Ca4NBiTe (space group Cmcm) by PET-OMAD-S (machine-learned potential) → Voigt–Reuss–Hill shear modulus 31.21 GPa, aggregate Young's modulus Y (VRH) 76.15 GPa, Poisson's ratio (Voigt–Reuss–Hill average) 0.220, isotropic aggregate V_P 4.302 km s⁻¹, polycrystalline shear wave velocity 2.578 km s⁻¹, Debye characteristic temperature from elastic data 287.3 K
PbB2GeO6 (space group R-3) by DFT (PBEsol) → static k value 16.3